First-principles data

2H-PbI2, 2D slab, 3 layers / PBE+D3(BJ) / CBM effective mass: 0.25 m0
WMoSSe3 (Pmn2_1), 2D slab, 3 layers / PBE+D3(BJ) (remark: doubtful) / CBM effective mass: 0.74 m0
Te3SeO12 (P-1) / PBE+D3(BJ) / CBM effective mass: 0.68 m0
Mg2Sc2AlGaO8 (Pm) / DFT-PBEsol / CBM effective mass: 0.44 m0
BiSbSeTe2 (Pm) / r2SCAN+D3(BJ) / CBM effective mass: 0.17 m0
Tl2AlInSe4 (I-42m) / DFT-PBEsol / CBM effective mass: 0.33 m0
SnGeSeTe (Pm), 2D slab, 1 layer / DFT-PBE (remark: doubtful) / CBM effective mass: 1.40 m0
RbKSn2O3 (R-3m) / WC / CBM effective mass: 0.27 m0
Na2TaVO6 (R3) / PBE+U / CBM effective mass: 2.24 m0
ordered Sc0.6Al0.4N (I4/mmm) / DFT-PBE / CBM effective mass: 0.22 m0
Na4SiGeO6 (Cm) / DFT-PBE / CBM effective mass: 0.46 m0
HfSnSi2O8 (I-4) / DFT-PBE / CBM effective mass: 0.46 m0